With r²SCAN+rVV10, we obtain for InAlHfO5 in P2/m a mass per unit volume of 6.57 g cm⁻³ and an atomisation energy per atom of 6.44 eV per atom. With r²SCAN+U, we obtain for WTc2O6 in P4_2/mnm, #136 a mass per unit volume of 7.79 g cm⁻³ and an E_hull (compound itself excluded from the hull) of 22 meV/atom. Calculations on Sr2Y2CP2 in P4/nmm, #129 with r²SCAN yield a mass per unit volume of 3.53 g cm⁻³, an E_hull (compound itself excluded from the hull) of 29 meV/atom, an atomisation energy per atom of 4.85 eV per atom and a N(E_F) of 0.24 per eV per atom. Calculations on AuGeAs in R3m, #160 (spin polarization neglected) with r²SCAN+rVV10 yield a mass per unit volume of 8.03 g cm⁻³ and an atomisation energy per atom of 3.64 eV per atom. Calculations on NaScMoO5 in Pna2_1, #33 (spin polarization neglected) with r²SCAN yield a mass per unit volume of 3.59 g cm⁻³ and an atomisation energy per atom of 5.76 eV per atom. With r²SCAN, we obtain for Na2La2TiV3O12 in R32 a mass per unit volume of 5.36 g cm⁻³, an E_hull (compound itself excluded from the hull) of 33 meV/atom and an atomisation energy per atom of 6.14 eV per atom. With r²SCAN+rVV10, we obtain for ZnMn2SiS5 in Cmm2, #35 a mass per unit volume of 3.24 g cm⁻³, an E_hull (compound itself excluded from the hull) of 38 meV/atom and an atomisation energy per atom of 4.14 eV per atom. With r²SCAN, we obtain for LaMnSiO5 in C2/c, #15 a mass per unit volume of 5.18 g cm⁻³, an E_hull (compound itself excluded from the hull) of 4 meV/atom and an atomisation energy per atom of 6.31 eV per atom.